Q: What does r2SCAN+D3(BJ)-ATM give for a neutral Mg-on-Zn antisite (Mg_Zn) (site 1 of 2) in Mg₃Zn₄O₇ in C2/m (42-atom supercell)?
A: The calculated largest Eg near the Fermi energy is 3.085 eV and the calculated HOMO-LUMO gap is 3.085 eV.

Task: estimate the HSE06 result for a Na substitutional on Rb (Na_Rb) in RbMg₄Bi₃ in P4/mmm (substituted fraction x = 1/4).
Answer: calculated largest Eg near the Fermi energy 0.799 eV and calculated HOMO-LUMO gap 0.799 eV

Q: What does HSE06 give for a neutral Cd-on-Zn antisite (Cd_Zn) in Mg₄CdZnO₆ in C2/m (48-atom supercell)?
A: The calculated largest Eg near the Fermi energy is 4.132 eV and the calculated HOMO-LUMO gap is 4.132 eV.

Task: estimate the LDA+U result for a Sc substitutional on Ni (Sc_Ni) in 2H-barium nickelate (substituted fraction x = 1/6).
Answer: calculated largest Eg near the Fermi energy 1.616 eV and calculated HOMO-LUMO gap 0.000 eV

Q: What does r2SCAN+rVV10 give for a neutral Cd vacancy in CdSn2S3 in Imm2 (30-atom cell)?
A: The calculated largest Eg near the Fermi energy is 0.421 eV and the calculated HOMO-LUMO gap is 0.000 eV.

Task: estimate the r2SCAN result for a neutral O vacancy (next to 2 Ge and 1 Zr) in ZrTiGe2O8 in P2 (24-atom cell).
Answer: calculated largest Eg near the Fermi energy 2.284 eV and calculated HOMO-LUMO gap 2.284 eV

Q: What does DD-r2SCANH give for Hf substituting for Ta in Li2TaBiO6 in R3 (1 in 7)?
A: The calculated largest Eg near the Fermi energy is 3.215 eV, the calculated HOMO-LUMO gap is 0.000 eV, the net spin magnetisation per cell is 1 Bohr magnetons and the largest atomic spin magnetic moment is 0.059 Bohr magnetons.

Q: What does HSE06+D3(BJ) give for Se substituting for S (site 1 of 6) in Sb2S3 in P-1 (1 in 24)?
A: The calculated largest Eg near the Fermi energy is 2.281 eV and the calculated HOMO-LUMO gap is 2.281 eV.
In the lab, undoped Sb2S3 (Pnma) shows a band gap of 1.63 eV (300 K, direct).

Task: estimate the PBE0-1/3 result for a neutral Sb-on-P antisite (Sb_P) (site 5 of 7) in In₇GaP₇Sb in Cm (32-atom supercell).
Answer: calculated largest Eg near the Fermi energy 1.681 eV and calculated HOMO-LUMO gap 1.681 eV

Q: What does GW (G₀W₀@r2SCAN) give for orthorhombic zinc silicon nitride in Pna2₁?
A: The calculated largest Eg near the Fermi energy is 5.129 eV and the calculated HOMO-LUMO gap is 5.129 eV.

Q: What does LDA give for Zn₂SiO₅ in Imm2?
A: The calculated largest Eg near the Fermi energy is 2.285 eV and the calculated HOMO-LUMO gap is 2.285 eV.

Q: What does AM05 give for a neutral Al interstitial (Alᵢ) in LiAgAl₂S₄ in I4̄ (32-atom supercell)?
A: The calculated largest Eg near the Fermi energy is 1.124 eV and the calculated HOMO-LUMO gap is 0.000 eV.